Simulation summary

formula  case  theory  remark  result
6-atom Re cluster on CH3-terminated Si(111), with one CH3 per top-layer Si atom  lowest-energy structure found, unreacted with the surface  DFT-PBEsol  the same calculation in r2SCAN+rVV10 missed its lab check  E_f/atom, referenced to the bulk metal 3.59 eV; mean adsorption energy per atom relative to free atoms (positive = exothermic) 5.19 eV
m-ZrO2(-111)-supported Mo_5 cluster (bare support)  lowest-energy structure found, unreacted with the surface  r2SCAN+rVV10  this method missed its lab check  E_f/atom, referenced to the bulk metal 2.41 eV; mean adsorption energy per atom relative to free atoms (positive = exothermic) 3.58 eV; fragmentation energy into adsorbed clusters of 3 and 2 atoms 3.21 eV
3-atom Pd cluster on bare distorted cubic TaN(100)  lowest-energy structure found, unreacted with the surface  RPBE  the same calculation in r2SCAN+rVV10 missed its lab check; this method wrongly makes the bulk metal magnetic; a soft, vacancy-free slab, unlike the real crystal  E_f/atom, referenced to the bulk metal 0.45 eV